DFT results

Br-covered Si(100) at 5.1 Br atoms/nm², starting from the clean p(2×2) buckled-dimer surface, simulation cell with a 1.18 nm² cross-section parallel to the surface / r²SCAN+rVV10 (remark: from a provisional projection) / ⟨ICOHP⟩ of Br–Si bonds, added Br bound to 1 Si -6.43 eV / ICOBI_avg (Br–Si) for added Br with 1 Br–Si bonds 0.94